Relaxed structures from a DFT study of Co substituting for Al at the coincidence interface of Al-terminated θ-CuAl2(001) with Ti(0001)

They can include metastable forms and reference structures, such as a clean host or a free molecule. Learned potentials proposed many of the starting structures, and made any amorphous part.

A slab (Al59CoCu30Ti60, net moment 5.9 μB), relaxed in r2SCAN with the first 33 atoms held:
150
Lattice="6.0007 6.0007 0 -12.0015 6.0007 0 0 0 32.61" pbc="T T F"
Ti -7.492 8.605 13.248
Ti 0.922 6.165 13.272
Ti -0.301 1.353 13.446
Ti -3.84 4.972 13.382
Ti 3.599 5.186 13.503
Ti -0.138 8.637 13.491
Ti -2.746 9.723 13.536
Ti -0.957 4.064 13.693
Ti -9.323 6.45 13.74
Ti -4.796 7.582 13.754
Ti 1.766 3.114 14.02
Ti -6.548 5.341 14.112
Ti -2.065 6.854 14.126
Ti -3.009 1.9 14.181
Ti -5.499 10.45 14.173
Cu -2.578 4.207 15.581
Cu 0.561 7.338 15.555
Cu -8.02 9.751 15.587
Al -4.906 3.702 15.719
Cu -11.01 6.674 15.705
Al -6.831 7.6 15.739
Al 1.985 5.353 15.826
Al -0.518 2.738 15.978
Al -9.131 5.097 15.972
Al 4.624 6.164 15.962
Al -4.099 6.186 16.127
Cu -3.94 8.69 16.074
Al -1.425 8.85 16.081
Al -0.828 5.589 16.41
Cu -6.556 5.29 16.787
Al -9.556 8.259 16.788
Al -5.887 10.033 16.922
Al -3.26 1.994 16.977
Co -5.827 6.66 5.313
Ti -2.21 5.522 6.481
Ti -6.96 4.413 6.552
Ti 1.295 1.769 6.697
Ti 0.676 4.699 6.676
Ti 5.422 5.879 6.673
Ti 2.487 6.75 6.657
Ti -7.779 7.017 6.658
Ti -3.012 8.321 6.735
Ti -5.843 8.889 6.684
Ti -4.013 3.599 6.764
Ti -1.32 2.502 7.015
Ti -9.71 4.926 7.036
Ti 3.471 3.7 7.079
Ti -0.178 7.326 7.084
Ti -4.896 6.2 7.285
Ti -5.773 3.322 8.868
Ti 1.508 3.346 8.924
Ti -1.041 4.455 8.851
Ti 3.797 5.669 8.855
Ti -9.413 6.857 8.941
Ti -5.665 10.609 8.928
Ti -3.257 2.188 8.995
Ti -2.115 6.965 8.957
Ti -6.88 5.798 9.05
Ti -4.558 8.142 9.065
Ti 1.137 6.019 9.164
Ti -2.426 9.663 9.198
Ti -0.101 1.258 9.253
Ti -7.23 8.439 9.265
Ti -3.647 4.814 9.417
Ti 3.289 3.904 11.034
Ti -0.277 7.503 10.955
Ti -1.503 2.71 11.227
Ti -9.872 5.065 11.192
Ti -5.084 6.342 11.204
Ti 2.924 6.58 11.374
Ti -6.697 4.168 11.453
Ti 0.681 4.221 11.459
Ti -1.8 5.379 11.464
Ti -7.735 6.641 11.493
Ti -10.267 7.72 11.482
Ti -5.449 9.002 11.507
Ti -6.547 11.447 11.499
Ti -4.179 3.009 11.56
Ti -2.92 7.877 11.602
Cu 3.395 4.491 17.818
Cu -5.545 7.427 17.824
Cu 0.262 1.407 17.888
Cu -2.726 4.456 17.905
Cu 0.32 7.392 17.902
Cu -2.451 10.14 17.983
Al -9.607 6.314 18.865
Al -7.696 8.317 18.959
Al -1.663 2.413 19.141
Al -4.714 3.431 19.116
Al 1.281 3.48 19.056
Al -3.67 6.414 19.11
Al 2.379 6.416 19.149
Al -4.548 9.356 19.113
Al -6.613 5.403 19.23
Al -0.657 5.389 19.166
Al -6.546 11.334 19.163
Al -1.69 8.243 19.251
Cu 0.384 1.387 20.249
Cu 3.372 4.381 20.226
Cu -8.648 4.408 20.332
Cu -2.675 4.405 20.305
Cu -5.669 7.442 20.287
Cu 0.371 7.4 20.318
Al 4.297 6.463 21.448
Al -9.601 8.361 21.423
Al -3.62 2.378 21.513
Al -6.59 3.461 21.543
Al -0.611 3.466 21.484
Al -10.676 5.365 21.472
Al -4.705 5.392 21.51
Al 1.296 5.351 21.492
Al -7.701 6.454 21.527
Al -1.703 6.453 21.526
Al -3.603 8.337 21.547
Al -6.611 9.445 21.463
Cu 0.347 1.412 22.636
Cu 3.355 4.415 22.637
Cu -8.653 4.409 22.724
Cu -2.669 4.411 22.704
Cu -5.67 7.416 22.71
Cu 0.356 7.409 22.728
Al -1.702 2.334 23.819
Al 1.321 3.441 23.802
Al -0.584 5.332 23.843
Al -9.614 6.47 23.843
Al -1.75 8.31 23.831
Al -7.729 8.377 23.837
Al -6.61 11.369 23.802
Al -4.733 3.479 23.936
Al -6.594 5.355 23.934
Al 2.404 6.444 23.85
Al -4.728 9.481 23.851
Al -3.744 6.344 24.02
Cu 0.329 1.408 25.085
Cu -2.635 4.361 25.131
Cu 3.349 4.395 25.103
Cu -8.661 4.421 25.185
Cu -5.713 7.443 25.158
Cu 0.361 7.401 25.19
Al -3.481 2.252 26.072
Al 2.322 2.396 26.123
Al -0.571 3.476 26.079
Al 1.294 5.292 26.09
Al -10.745 5.374 26.099
Al -1.758 6.445 26.085
Al 4.326 6.405 26.102
Al -7.83 6.583 26.085
Al -3.608 8.305 26.087
Al -6.575 9.524 26.092
Al -0.899 9.163 26.308

A slab (Al60Cu30Ti60, net moment 5.8 μB), relaxed in r2SCAN with the first 33 atoms held:
150
Lattice="6.0007 6.0007 0 -12.0015 6.0007 0 0 0 32.61" pbc="T T F"
Ti -7.492 8.605 13.248
Ti 0.922 6.165 13.272
Ti -0.301 1.353 13.446
Ti -3.84 4.972 13.382
Ti 3.599 5.186 13.503
Ti -0.138 8.637 13.491
Ti -2.746 9.723 13.536
Ti -0.957 4.064 13.693
Ti -9.323 6.45 13.74
Ti -4.796 7.582 13.754
Ti 1.766 3.114 14.02
Ti -6.548 5.341 14.112
Ti -2.065 6.854 14.126
Ti -3.009 1.9 14.181
Ti -5.499 10.45 14.173
Cu -2.578 4.207 15.581
Cu 0.561 7.338 15.555
Cu -8.02 9.751 15.587
Al -4.906 3.702 15.719
Cu -11.01 6.674 15.705
Al -6.831 7.6 15.739
Al 1.985 5.353 15.826
Al -0.518 2.738 15.978
Al -9.131 5.097 15.972
Al 4.624 6.164 15.962
Al -4.099 6.186 16.127
Cu -3.94 8.69 16.074
Al -1.425 8.85 16.081
Al -0.828 5.589 16.41
Cu -6.556 5.29 16.787
Al -9.556 8.259 16.788
Al -5.887 10.033 16.922
Al -3.26 1.994 16.977
Ti -2.177 5.542 6.527
Ti -7.049 4.2 6.628
Ti 1.299 1.808 6.697
Ti 0.7 4.705 6.693
Ti 5.416 5.88 6.687
Ti 2.478 6.777 6.652
Ti -7.879 7.083 6.696
Ti -3.021 8.293 6.706
Ti -5.911 8.984 6.734
Ti -4.016 3.587 6.781
Ti -1.342 2.508 7.027
Ti -9.733 4.924 7.017
Ti 3.449 3.722 7.104
Ti -0.168 7.315 7.097
Ti -4.91 6.172 7.158
Ti -5.77 3.294 8.898
Ti -1.035 4.462 8.87
Ti 3.781 5.666 8.858
Ti -6.862 5.788 8.94
Ti -9.437 6.824 8.946
Ti -3.252 2.198 9.016
Ti 1.508 3.343 8.951
Ti -2.108 6.987 8.966
Ti -4.593 8.087 8.994
Ti -5.669 10.605 8.952
Ti 1.137 6.022 9.18
Ti -7.26 8.429 9.248
Ti -2.464 9.672 9.19
Ti -0.119 1.263 9.259
Ti -3.664 4.857 9.344
Ti 3.292 3.898 11.04
Ti -0.285 7.494 10.98
Ti -1.504 2.711 11.239
Ti -9.889 5.05 11.234
Ti -5.1 6.321 11.206
Ti -6.721 4.164 11.437
Ti 2.917 6.586 11.378
Ti -4.187 3.033 11.547
Ti 0.678 4.222 11.467
Ti -1.822 5.378 11.46
Ti -7.743 6.629 11.468
Ti -10.272 7.714 11.484
Ti -5.466 8.984 11.484
Ti -6.55 11.446 11.508
Ti -2.938 7.877 11.586
Cu 3.397 4.489 17.821
Cu -5.543 7.426 17.824
Cu 0.266 1.408 17.89
Cu -2.716 4.456 17.905
Cu 0.332 7.377 17.902
Cu -2.449 10.141 17.983
Al -9.604 6.313 18.861
Al -7.692 8.319 18.95
Al -1.66 2.411 19.134
Al -4.707 3.425 19.105
Al 1.291 3.477 19.062
Al -3.662 6.419 19.105
Al 2.391 6.41 19.148
Al -4.552 9.36 19.105
Al -6.599 5.392 19.228
Al -0.646 5.374 19.163
Al -1.685 8.232 19.221
Al -6.548 11.337 19.163
Cu 3.377 4.376 20.233
Cu 0.383 1.39 20.256
Cu -8.648 4.409 20.325
Cu -2.674 4.4 20.296
Cu -5.669 7.443 20.277
Cu 0.376 7.394 20.31
Al -9.617 8.376 21.444
Al -3.6 2.358 21.491
Al -6.601 3.446 21.513
Al -0.606 3.46 21.48
Al 1.302 5.346 21.486
Al -10.675 5.371 21.467
Al -4.715 5.376 21.483
Al -1.693 6.448 21.505
Al 4.311 6.446 21.462
Al -7.715 6.472 21.502
Al -3.605 8.348 21.523
Al -6.612 9.449 21.462
Cu 0.347 1.404 22.657
Cu -8.653 4.406 22.71
Cu -2.663 4.415 22.687
Cu 3.35 4.414 22.659
Cu -5.66 7.417 22.693
Cu 0.353 7.405 22.713
Al -1.71 2.351 23.831
Al 1.304 3.451 23.831
Al -7.714 8.37 23.848
Al -6.601 11.353 23.831
Al -4.712 3.467 23.864
Al -6.604 5.371 23.869
Al -0.597 5.351 23.861
Al -9.604 6.466 23.852
Al -3.6 6.475 23.855
Al 2.402 6.453 23.855
Al -1.697 8.361 23.887
Al -4.71 9.467 23.868
Cu 0.348 1.404 25.113
Cu -2.655 4.409 25.132
Cu 3.343 4.411 25.13
Cu -8.657 4.412 25.169
Cu -5.662 7.424 25.153
Cu 0.354 7.407 25.171
Al -3.545 2.316 26.078
Al -6.546 3.521 26.099
Al -0.586 3.467 26.079
Al 1.253 5.296 26.08
Al -4.716 5.359 26.102
Al -7.755 6.516 26.092
Al -1.734 6.476 26.105
Al 4.285 6.479 26.08
Al -9.599 8.349 26.101
Al -3.57 8.315 26.1
Al -6.588 9.508 26.093
Al -4.746 11.334 26.09

A slab (Al59CoCu30Ti60, net moment 7.8 μB), relaxed in r2SCAN with the first 33 atoms held:
150
Lattice="6.0007 6.0007 0 -12.0015 6.0007 0 0 0 32.61" pbc="T T F"
Ti -7.492 8.605 13.248
Ti 0.922 6.165 13.272
Ti -0.301 1.353 13.446
Ti -3.84 4.972 13.382
Ti 3.599 5.186 13.503
Ti -0.138 8.637 13.491
Ti -2.746 9.723 13.536
Ti -0.957 4.064 13.693
Ti -9.323 6.45 13.74
Ti -4.796 7.582 13.754
Ti 1.766 3.114 14.02
Ti -6.548 5.341 14.112
Ti -2.065 6.854 14.126
Ti -3.009 1.9 14.181
Ti -5.499 10.45 14.173
Cu -2.578 4.207 15.581
Cu 0.561 7.338 15.555
Cu -8.02 9.751 15.587
Al -4.906 3.702 15.719
Cu -11.01 6.674 15.705
Al -6.831 7.6 15.739
Al 1.985 5.353 15.826
Al -0.518 2.738 15.978
Al -9.131 5.097 15.972
Al 4.624 6.164 15.962
Al -4.099 6.186 16.127
Cu -3.94 8.69 16.074
Al -1.425 8.85 16.081
Al -0.828 5.589 16.41
Cu -6.556 5.29 16.787
Al -9.556 8.259 16.788
Al -5.887 10.033 16.922
Al -3.26 1.994 16.977
Ti -2.151 5.579 6.5
Ti -7.035 4.196 6.624
Ti 2.477 6.78 6.649
Ti 1.299 1.802 6.701
Ti 0.707 4.709 6.694
Ti 5.413 5.877 6.683
Ti -7.882 7.082 6.691
Ti -3.024 8.299 6.705
Ti -5.912 8.977 6.737
Ti -3.99 3.597 6.789
Ti -1.341 2.507 7.038
Ti -9.729 4.928 7.021
Ti 3.45 3.722 7.107
Ti -0.163 7.314 7.095
Ti -4.892 6.174 7.16
Ti -5.763 3.296 8.896
Ti -1.035 4.471 8.865
Ti 3.783 5.667 8.858
Ti -6.857 5.791 8.934
Ti -3.253 2.195 9.021
Ti 1.504 3.342 8.954
Ti -9.432 6.827 8.95
Ti -2.108 6.993 8.965
Ti -4.589 8.092 8.998
Ti -5.669 10.605 8.951
Ti 1.141 6.02 9.184
Ti -7.257 8.429 9.25
Ti -2.457 9.676 9.191
Ti -0.115 1.259 9.264
Ti -3.657 4.854 9.348
Ti 3.293 3.898 11.037
Ti -0.284 7.497 10.978
Ti -1.501 2.715 11.234
Ti -9.888 5.05 11.232
Ti -5.096 6.322 11.202
Ti -6.716 4.166 11.438
Ti 2.921 6.586 11.38
Ti 0.681 4.221 11.47
Ti -1.819 5.381 11.461
Ti -7.74 6.628 11.467
Ti -10.268 7.714 11.486
Ti -5.464 8.985 11.486
Ti -6.549 11.444 11.508
Ti -4.185 3.031 11.551
Ti -2.936 7.878 11.587
Cu 3.399 4.493 17.823
Cu -5.548 7.429 17.821
Cu 0.262 1.406 17.887
Cu -2.723 4.463 17.903
Cu 0.327 7.378 17.906
Cu -2.444 10.135 17.981
Al -9.613 6.306 18.855
Al -7.703 8.323 18.964
Al -1.657 2.415 19.138
Al -4.706 3.418 19.119
Al 1.295 3.478 19.065
Al -3.666 6.426 19.104
Al -4.549 9.358 19.103
Al -6.599 5.388 19.227
Al -0.644 5.375 19.17
Al 2.385 6.411 19.162
Al -1.687 8.231 19.236
Al -6.548 11.335 19.174
Cu 3.373 4.386 20.243
Cu 0.383 1.394 20.254
Cu -8.652 4.415 20.319
Cu -2.675 4.402 20.293
Cu -5.679 7.45 20.27
Cu 0.376 7.394 20.328
Al 2.381 2.387 21.449
Al -3.595 2.346 21.505
Al -6.61 3.442 21.523
Al -0.604 3.467 21.489
Al -10.685 5.376 21.472
Al -4.732 5.382 21.475
Al 1.308 5.361 21.524
Al 4.314 6.44 21.485
Al -7.733 6.48 21.491
Al -1.692 6.458 21.514
Al -3.617 8.356 21.525
Al -6.625 9.468 21.477
Cu 0.345 1.404 22.653
Cu -8.671 4.413 22.7
Cu -2.684 4.429 22.668
Cu 3.334 4.418 22.684
Cu -5.688 7.436 22.677
Cu 0.352 7.409 22.75
Al -1.723 2.352 23.801
Al 1.295 3.441 23.818
Al -4.736 3.477 23.85
Al -3.629 6.519 23.828
Al -4.784 9.539 23.83
Al -0.63 5.333 23.871
Al -6.62 5.385 23.852
Al -9.614 6.484 23.851
Al -7.728 8.409 23.866
Al -1.712 8.378 23.886
Al 5.274 5.461 23.983
Al 2.357 6.426 23.951
Cu 0.377 1.424 25.111
Cu -2.702 4.471 25.078
Cu -5.687 7.457 25.127
Cu -8.657 4.428 25.15
Cu 3.286 4.447 25.211
Cu 0.316 7.355 25.232
Co 4.019 6.842 25.73
Al -6.539 3.523 26.099
Al 1.002 5.032 26.102
Al -4.735 5.403 26.087
Al -7.741 6.51 26.102
Al -1.819 6.508 26.114
Al -9.586 8.345 26.124
Al -3.642 8.393 26.107
Al -6.603 9.541 26.118
Al -4.733 11.352 26.107
Al -3.655 2.455 26.151
Al -0.931 3.152 26.29

A slab (Al59CoCu30Ti60, net moment 2.5 μB), relaxed in r2SCAN with the first 33 atoms held:
150
Lattice="6.0007 6.0007 0 -12.0015 6.0007 0 0 0 32.61" pbc="T T F"
Ti -7.492 8.605 13.248
Ti 0.922 6.165 13.272
Ti -0.301 1.353 13.446
Ti -3.84 4.972 13.382
Ti 3.599 5.186 13.503
Ti -0.138 8.637 13.491
Ti -2.746 9.723 13.536
Ti -0.957 4.064 13.693
Ti -9.323 6.45 13.74
Ti -4.796 7.582 13.754
Ti 1.766 3.114 14.02
Ti -6.548 5.341 14.112
Ti -2.065 6.854 14.126
Ti -3.009 1.9 14.181
Ti -5.499 10.45 14.173
Cu -2.578 4.207 15.581
Cu 0.561 7.338 15.555
Cu -8.02 9.751 15.587
Al -4.906 3.702 15.719
Cu -11.01 6.674 15.705
Al -6.831 7.6 15.739
Al 1.985 5.353 15.826
Al -0.518 2.738 15.978
Al -9.131 5.097 15.972
Al 4.624 6.164 15.962
Al -4.099 6.186 16.127
Cu -3.94 8.69 16.074
Al -1.425 8.85 16.081
Al -0.828 5.589 16.41
Cu -6.556 5.29 16.787
Al -9.556 8.259 16.788
Al -5.887 10.033 16.922
Al -3.26 1.994 16.977
Co -1.137 1.654 5.225
Ti 1.223 1.803 6.62
Ti 2.69 6.698 6.558
Ti -4.088 3.499 6.71
Ti -7.066 4.225 6.667
Ti 0.624 4.653 6.662
Ti -2.253 5.409 6.691
Ti 5.428 5.884 6.693
Ti -7.868 7.097 6.666
Ti -2.999 8.285 6.726
Ti -5.905 8.959 6.719
Ti 3.435 3.709 7.011
Ti -9.716 4.917 7.02
Ti -4.913 6.126 7.104
Ti -0.116 7.345 7.103
Ti -1.339 2.603 7.191
Ti -5.783 3.326 8.906
Ti 1.512 3.34 8.912
Ti 3.799 5.644 8.875
Ti -6.866 5.817 8.928
Ti -9.433 6.832 8.911
Ti -3.297 2.186 9.009
Ti -0.984 4.529 8.983
Ti -2.095 7.005 8.967
Ti -4.599 8.056 8.976
Ti -5.635 10.582 8.953
Ti 1.171 6.018 9.162
Ti -7.277 8.456 9.222
Ti -2.478 9.679 9.198
Ti -0.089 1.234 9.31
Ti -3.64 4.849 9.312
Ti 3.289 3.897 11.048
Ti -0.269 7.493 10.967
Ti -1.509 2.726 11.196
Ti -9.888 5.059 11.236
Ti -5.092 6.307 11.209
Ti -6.728 4.167 11.445
Ti 2.925 6.591 11.381
Ti -4.183 3.045 11.539
Ti 0.681 4.221 11.472
Ti -1.817 5.394 11.497
Ti -7.736 6.638 11.459
Ti -10.258 7.716 11.477
Ti -5.464 8.973 11.469
Ti -6.551 11.431 11.512
Ti -2.935 7.881 11.586
Cu 3.395 4.491 17.818
Cu -5.546 7.427 17.824
Cu 0.262 1.407 17.888
Cu -2.726 4.456 17.905
Cu 0.32 7.393 17.902
Cu -2.45 10.141 17.983
Al -9.607 6.314 18.866
Al -7.696 8.317 18.959
Al -1.664 2.413 19.141
Al -4.714 3.431 19.116
Al 1.28 3.48 19.057
Al -3.67 6.415 19.11
Al 2.379 6.416 19.149
Al -4.548 9.356 19.113
Al -6.613 5.403 19.23
Al -0.657 5.39 19.166
Al -6.546 11.334 19.163
Al -1.69 8.243 19.251
Cu 0.384 1.387 20.249
Cu 3.372 4.381 20.226
Cu -8.648 4.408 20.332
Cu -2.675 4.405 20.306
Cu -5.669 7.442 20.287
Cu 0.371 7.4 20.318
Al 4.297 6.463 21.448
Al -9.602 8.361 21.423
Al -3.619 2.378 21.513
Al -6.59 3.461 21.544
Al -0.611 3.466 21.484
Al -10.676 5.365 21.472
Al -4.705 5.392 21.511
Al 1.296 5.351 21.492
Al -7.701 6.455 21.526
Al -1.703 6.453 21.526
Al -3.603 8.337 21.547
Al -6.611 9.445 21.463
Cu 0.347 1.412 22.636
Cu 3.356 4.415 22.637
Cu -8.653 4.409 22.724
Cu -2.668 4.411 22.704
Cu -5.67 7.416 22.71
Cu 0.356 7.409 22.728
Al -1.702 2.333 23.82
Al 1.322 3.441 23.802
Al -0.583 5.331 23.844
Al 2.405 6.443 23.85
Al -9.614 6.47 23.843
Al -1.75 8.309 23.831
Al -7.729 8.377 23.836
Al -6.61 11.369 23.802
Al -4.733 3.479 23.937
Al -6.594 5.355 23.934
Al -4.728 9.482 23.851
Al -3.744 6.343 24.02
Cu 0.329 1.409 25.085
Cu -2.634 4.36 25.132
Cu 3.349 4.395 25.102
Cu -8.661 4.421 25.185
Cu -5.713 7.443 25.157
Cu 0.361 7.401 25.19
Al -3.481 2.251 26.073
Al 2.322 2.396 26.124
Al -0.568 3.478 26.078
Al 1.296 5.294 26.091
Al -10.746 5.374 26.1
Al -1.759 6.445 26.084
Al 4.326 6.404 26.103
Al -7.83 6.583 26.085
Al -3.609 8.304 26.087
Al -6.575 9.523 26.092
Al -0.901 9.162 26.309

A slab (Al60Cu30Ti60, net moment 3.6 μB), relaxed in r2SCAN with the first 33 atoms held:
150
Lattice="6.0007 6.0007 0 -12.0015 6.0007 0 0 0 32.61" pbc="T T F"
Ti -7.492 8.605 13.248
Ti 0.922 6.165 13.272
Ti -0.301 1.353 13.446
Ti -3.84 4.972 13.382
Ti 3.599 5.186 13.503
Ti -0.138 8.637 13.491
Ti -2.746 9.723 13.536
Ti -0.957 4.064 13.693
Ti -9.323 6.45 13.74
Ti -4.796 7.582 13.754
Ti 1.766 3.114 14.02
Ti -6.548 5.341 14.112
Ti -2.065 6.854 14.126
Ti -3.009 1.9 14.181
Ti -5.499 10.45 14.173
Cu -2.578 4.207 15.581
Cu 0.561 7.338 15.555
Cu -8.02 9.751 15.587
Al -4.906 3.702 15.719
Cu -11.01 6.674 15.705
Al -6.831 7.6 15.739
Al 1.985 5.353 15.826
Al -0.518 2.738 15.978
Al -9.131 5.097 15.972
Al 4.624 6.164 15.962
Al -4.099 6.186 16.127
Cu -3.94 8.69 16.074
Al -1.425 8.85 16.081
Al -0.828 5.589 16.41
Cu -6.556 5.29 16.787
Al -9.556 8.259 16.788
Al -5.887 10.033 16.922
Al -3.26 1.994 16.977
Ti 1.302 1.812 6.682
Ti -4.125 3.52 6.71
Ti -7.092 4.217 6.652
Ti 0.616 4.685 6.691
Ti -2.278 5.392 6.668
Ti 5.421 5.882 6.691
Ti 2.485 6.695 6.653
Ti -7.854 7.091 6.715
Ti -2.992 8.282 6.721
Ti -5.906 9.011 6.726
Ti -1.344 2.508 6.998
Ti -9.749 4.908 7.013
Ti 3.45 3.729 7.09
Ti -4.947 6.145 7.129
Ti -0.171 7.33 7.094
Ti -5.803 3.287 8.904
Ti 1.524 3.352 8.935
Ti -1.033 4.429 8.911
Ti 3.789 5.665 8.869
Ti -9.445 6.821 8.935
Ti -3.259 2.209 8.969
Ti -6.879 5.783 8.957
Ti -2.104 6.968 8.968
Ti -4.609 8.067 8.972
Ti -5.663 10.607 8.96
Ti -0.123 1.28 9.241
Ti 1.128 6.029 9.164
Ti -7.269 8.436 9.244
Ti -2.492 9.662 9.197
Ti -3.692 4.863 9.312
Ti 3.289 3.9 11.049
Ti -0.296 7.48 10.99
Ti -9.893 5.053 11.248
Ti -5.108 6.312 11.216
Ti -1.518 2.693 11.256
Ti -6.737 4.16 11.437
Ti 2.902 6.587 11.369
Ti -4.198 3.04 11.521
Ti 0.668 4.224 11.458
Ti -1.842 5.367 11.463
Ti 5.446 5.453 11.503
Ti -7.75 6.634 11.471
Ti -10.281 7.717 11.476
Ti -5.471 8.982 11.473
Ti -2.946 7.869 11.581
Cu 3.398 4.488 17.821
Cu -5.543 7.425 17.824
Cu 0.266 1.408 17.89
Cu -2.716 4.455 17.905
Cu 0.333 7.377 17.902
Cu -2.449 10.141 17.983
Al -9.604 6.313 18.861
Al -7.691 8.318 18.95
Al -1.66 2.41 19.135
Al -4.707 3.424 19.105
Al 1.291 3.476 19.062
Al -3.662 6.418 19.105
Al 2.391 6.408 19.147
Al -4.552 9.36 19.105
Al -6.598 5.391 19.228
Al -0.645 5.373 19.163
Al -1.685 8.232 19.221
Al -6.548 11.336 19.164
Cu 3.378 4.375 20.234
Cu 0.384 1.389 20.256
Cu -8.647 4.409 20.325
Cu -2.673 4.399 20.296
Cu -5.668 7.442 20.277
Cu 0.376 7.394 20.31
Al -9.617 8.375 21.445
Al -3.599 2.357 21.491
Al -6.601 3.445 21.512
Al -0.606 3.459 21.48
Al 1.302 5.345 21.486
Al -10.675 5.37 21.466
Al -4.714 5.375 21.483
Al -1.692 6.447 21.504
Al 4.311 6.445 21.463
Al -7.715 6.472 21.502
Al -3.605 8.347 21.523
Al -6.612 9.448 21.462
Cu 0.347 1.403 22.657
Cu -8.653 4.405 22.709
Cu -2.663 4.415 22.687
Cu 3.35 4.413 22.659
Cu -5.66 7.416 22.694
Cu 0.354 7.404 22.712
Al -1.71 2.35 23.832
Al 1.305 3.45 23.832
Al -7.713 8.368 23.85
Al -6.601 11.352 23.832
Al -4.711 3.466 23.863
Al -6.604 5.37 23.869
Al -0.597 5.351 23.86
Al -9.605 6.466 23.852
Al -3.6 6.474 23.855
Al 2.403 6.451 23.854
Al -1.697 8.359 23.885
Al -4.709 9.467 23.868
Cu 0.347 1.405 25.114
Cu -2.655 4.408 25.132
Cu 3.344 4.409 25.131
Cu -8.657 4.411 25.168
Cu -5.662 7.423 25.154
Cu 0.354 7.406 25.169
Al -3.546 2.315 26.078
Al -6.548 3.517 26.099
Al -0.584 3.469 26.079
Al 1.256 5.297 26.081
Al -4.719 5.356 26.1
Al -7.755 6.513 26.092
Al -1.734 6.475 26.104
Al 4.284 6.478 26.081
Al -9.599 8.347 26.101
Al -3.569 8.314 26.099
Al -6.584 9.51 26.093
Al -4.742 11.337 26.091

A slab (Al59CoCu30Ti60, net moment 7.9 μB), relaxed in r2SCAN with the first 33 atoms held:
150
Lattice="6.0007 6.0007 0 -12.0015 6.0007 0 0 0 32.61" pbc="T T F"
Ti -7.492 8.605 13.248
Ti 0.922 6.165 13.272
Ti -0.301 1.353 13.446
Ti -3.84 4.972 13.382
Ti 3.599 5.186 13.503
Ti -0.138 8.637 13.491
Ti -2.746 9.723 13.536
Ti -0.957 4.064 13.693
Ti -9.323 6.45 13.74
Ti -4.796 7.582 13.754
Ti 1.766 3.114 14.02
Ti -6.548 5.341 14.112
Ti -2.065 6.854 14.126
Ti -3.009 1.9 14.181
Ti -5.499 10.45 14.173
Cu -2.578 4.207 15.581
Cu 0.561 7.338 15.555
Cu -8.02 9.751 15.587
Al -4.906 3.702 15.719
Cu -11.01 6.674 15.705
Al -6.831 7.6 15.739
Al 1.985 5.353 15.826
Al -0.518 2.738 15.978
Al -9.131 5.097 15.972
Al 4.624 6.164 15.962
Al -4.099 6.186 16.127
Cu -3.94 8.69 16.074
Al -1.425 8.85 16.081
Al -0.828 5.589 16.41
Cu -6.556 5.29 16.787
Al -9.556 8.259 16.788
Al -5.887 10.033 16.922
Al -3.26 1.994 16.977
Ti -2.151 5.579 6.5
Ti -7.037 4.195 6.623
Ti 2.477 6.78 6.649
Ti 1.298 1.804 6.701
Ti 0.707 4.71 6.695
Ti 5.412 5.877 6.684
Ti -7.883 7.081 6.69
Ti -3.026 8.298 6.704
Ti -5.913 8.977 6.739
Ti -3.988 3.597 6.789
Ti -1.342 2.507 7.038
Ti -9.73 4.928 7.02
Ti 3.449 3.722 7.108
Ti -0.163 7.314 7.095
Ti -4.893 6.173 7.16
Ti -5.763 3.297 8.895
Ti -1.035 4.471 8.864
Ti 3.782 5.667 8.858
Ti -6.858 5.791 8.934
Ti -9.433 6.827 8.948
Ti -3.253 2.195 9.021
Ti 1.503 3.342 8.955
Ti -2.108 6.992 8.965
Ti -4.589 8.092 8.999
Ti -5.669 10.605 8.951
Ti 1.14 6.02 9.185
Ti -2.457 9.675 9.189
Ti -0.115 1.259 9.264
Ti -3.657 4.854 9.349
Ti -7.257 8.429 9.251
Ti 3.293 3.899 11.038
Ti -0.284 7.497 10.979
Ti -1.501 2.715 11.234
Ti -9.887 5.05 11.23
Ti -5.097 6.323 11.203
Ti -6.716 4.166 11.437
Ti 2.921 6.586 11.38
Ti 0.681 4.221 11.47
Ti -1.819 5.381 11.461
Ti -7.74 6.628 11.469
Ti -10.269 7.713 11.485
Ti -5.464 8.985 11.487
Ti -6.549 11.445 11.508
Ti -4.185 3.031 11.552
Ti -2.936 7.878 11.586
Cu 3.395 4.482 17.827
Cu -5.548 7.431 17.826
Cu 0.264 1.406 17.887
Cu -2.726 4.46 17.902
Cu 0.334 7.378 17.903
Cu -2.45 10.132 17.982
Al -9.613 6.304 18.862
Al -7.701 8.315 18.973
Al -1.658 2.415 19.138
Al -4.71 3.422 19.116
Al 1.288 3.478 19.069
Al -3.667 6.42 19.108
Al -4.559 9.364 19.112
Al -6.608 5.397 19.228
Al -0.647 5.375 19.162
Al 2.389 6.407 19.16
Al -1.679 8.232 19.233
Al -6.557 11.336 19.169
Cu 0.382 1.387 20.251
Cu -8.647 4.404 20.322
Cu -2.675 4.4 20.294
Cu 3.373 4.381 20.253
Cu -5.669 7.441 20.283
Cu 0.379 7.389 20.319
Al -9.611 8.378 21.45
Al -3.611 2.364 21.508
Al -6.585 3.433 21.533
Al -0.607 3.461 21.486
Al -10.678 5.355 21.459
Al -4.72 5.368 21.492
Al 1.311 5.351 21.522
Al -1.694 6.449 21.509
Al -7.713 6.465 21.512
Al 4.293 6.453 21.477
Al -3.607 8.34 21.528
Al -6.623 9.442 21.482
Cu 0.35 1.389 22.636
Cu -8.644 4.385 22.698
Cu -2.676 4.418 22.682
Cu 3.35 4.414 22.699
Cu -5.662 7.405 22.701
Cu 0.351 7.383 22.733
Al -1.72 2.344 23.797
Al 1.287 3.427 23.828
Al -6.558 5.315 23.849
Al -0.622 5.333 23.847
Al -9.572 6.455 23.817
Al -6.603 11.346 23.827
Al 2.369 6.415 23.945
Al -3.6 6.469 23.87
Al -1.672 8.344 23.892
Al -7.699 8.368 23.867
Al -4.707 9.465 23.866
Al -4.633 3.351 24.002
Cu 0.389 1.383 25.054
Cu -8.639 4.398 25.144
Cu -2.666 4.447 25.126
Cu 3.29 4.389 25.202
Cu 0.38 7.34 25.232
Cu -5.654 7.434 25.166
Co -3.228 2.077 25.737
Al -6.553 3.469 26.136
Al 0.989 5.034 26.097
Al -4.744 5.344 26.116
Al -10.691 5.364 26.09
Al -7.713 6.465 26.1
Al -1.725 6.47 26.137
Al -9.595 8.284 26.113
Al -3.551 8.322 26.106
Al -6.566 9.557 26.094
Al 4.4 6.407 26.153
Al -0.932 3.145 26.293
